Within PBEsol, η-phase (Nb3Ni2Si) is found to have a cell volume per atom of 14 Å^3/atom. trigonal CsZn2AlTe4 [P3221] was studied in HSE06+D3, where its cell volume per atom equals 31 Å^3/atom.